First-principles data

When Pb7Cr8PoO32 (space group P1) is calculated with r2SCAN meta-GGA (remark: the magnetic order is undecided), the maximum on-site magnetic moment is 0.71 μB, the Js is 0.03 T and the energy advantage of parallel spin alignment over the best alternative arrangement is 0.0 meV per magnetic atom.

We ran r2SCAN meta-GGA on TlYTeSe (space group R3m, No. 160) and found that its magnetic moment per atom is 0.00 μB/atom.